compound; symmetry; case; functional; remark; result
Cu2ZnSiS4; No. 31; Ga-for-Cu substitution, 1 in 8; hybrid DFT (HSE06); -; ΔE_sub 1.7 eV
HfTeH2; R3m; -; DFT (LDA); -; calculated min. direct gap 0.683 eV
Zr2CoNiBi2; No. 115; -; MACE-MPA-0 (machine-learned potential); -; atomic volume 20 Å3/atom
Ge6SSeTe4; No. 1; Br-for-Se substitution, 1 in 4; hybrid DFT (HSE06); -; "calculated largest energy gap near the Fermi level 0.702 eV; calculated HOMO-LUMO gap 0.000 eV"
melilite-type Sr2ZnGe2OS6; -; N-for-S substitution (next to 1 Ge), 1 in 12; DFT (r2SCAN); -; "lattice parameter a 9.441 Å; c 6.125 Å; mean nearest-neighbor distance dNN of the dopant site 1.814 Å; change in average atomic volume -1.470 %"
GaAl4P4As; Imm2; -; PBEsol+D3(BJ); -; hole effective mass mh* harmonically averaged over directions 0.377 mₑ
In3Ga3P5As; No. 156; neutral P vacancy (site 4 of 5), 36-atom cell, from the pure elements; PET-OMat-S (machine-learned potential); -; ΔEf 2.0 eV
Zr4CrZn3; P4/mmm; (110) surface, 9.3 Å film; HISS; doubtful; WF 4.0 eV
Cu2Al3; P-3m1; -; TASK; -; electronic density of states near the Fermi level (within about 0.4 eV) 0.197 states/eV per atom
LaAsO4; I41/a; Sb substituting for As, 1 in 10; HISS+SOC; doubtful: the cell isn't fully relaxed; "calculated largest energy gap near the Fermi level 6.959 eV; calculated HOMO-LUMO gap 6.959 eV"
HfZr2Se3Te3; Cm; sheet, 2 layers; r2SCAN+SOC; -; electronic density of states near the Fermi level (within about 0.2 eV) 0.181 states/eV per atom
Hf3Si2; P4/mbm; Ge substituting for Si, 1 in 12; DFT (r2SCAN); -; "lattice parameter a 7.010 Å; c 3.665 Å; average of the 9 shortest interatomic distances from the doping site 2.758 Å; change in average atomic volume 0.371 %"
Ag2CuPSe4; No. 82; Si-for-P substitution, 1 in 5; DFT (r2SCAN); -; "lattice parameter a 5.924 Å; c 10.63 Å; average of the 4 shortest interatomic distances from the doping site 2.290 Å; change in average atomic volume -0.011 %"
MgCoB; P4/nmm; -; DFT-PBEsol; -; compression modulus 108 GPa
Au2GaTe3; No. 9; Br-for-Te substitution (site 3 of 3), 1 in 18; hybrid DFT (HSE06); doubtful: it includes the strain energy of another functional's geometry; ΔE_sub -0.6 eV
BaOsF6; R-3; (11-20) surface, 7.5 Å film; DFT (r2SCAN); -; "nearest-neighbor distance averaged over all atoms 2.038 Å; geometric slab thickness excluding atomic radii 6.688 Å; min. internuclear distance 1.884 Å"
CaLaN4; No. 5; -; hybrid DFT (HSE06); -; electronic density of states near the Fermi level (within about 0.4 eV) 0.367 states/eV per atom
Ca2PbBr6; -; atomically thin sheet; hybrid DFT (HSE06); -; "lattice parameter a 4.336 Å; length of lattice vector b 22.70 Å; distance between the outermost atomic planes 3.233 Å"
Tl2BiAsTe4; No. 10; -; DFT (r2SCAN); -; "lattice parameter a 7.671 Å; length of lattice vector b 4.412 Å; c 8.324 Å"
Ti2VSi6; No. 21; (001)-oriented surface, 6.5 Å film; hybrid DFT (HSE06); -; WF 3.6 eV
Nb2W5Mo5; C2/m; -; SevenNet-0 (machine-learned potential); -; heat of formation -0.1 eV per atom
Ga4BAs5; R3m; neutral Ga-on-B antisite, 70-atom cell, from the pure elements; DFT (r2SCAN); -; ΔEf -2.2 eV
BN; No. 216; neutral B vacancy, 54-atom cell; DFT (r2SCAN); -; "average outward breathing displacement of the defect's nearest neighbours 0.135 Å; largest host-atom relaxation distance 0.135 Å"
La8AsTe4S3; No. 166; neutral native As interstitial, 32-atom cell, from the pure elements; DFT (r2SCAN); -; ΔEf 2.0 eV